Formula & System & Functional & Remark & Initial-state energy (molecule next to the bond) referenced to the free gas and the bare glass [eV] \\
\hline
non-crystalline Si3N4 & reaction Si-N + H2 → Si-H + H-N of one molecule with one Si-N bond, at one 1.66 Å bond picked for a low transition state and for a low product, with the attacked Si bonded to 4 N, and the leaving N to 2 Si at an angle of 113° to the bond & rev-vdW-DF2 on r2SCAN+rVV10 geometries & not checked against measurements; a learned potential made the glass & 1.60 \\